Calculated properties

When a Lu_Sc center in Cu₅Sc in F4̄3m (1 in 4) is calculated with r2SCAN+rVV10, the DOS within ~0.4 eV of E_F is 0.489 states/eV per atom.

We ran SCAN on MgNi2Cu3 in P6/mmm and found that its DOS within ~0.4 eV of E_F is 0.713 states/eV per atom.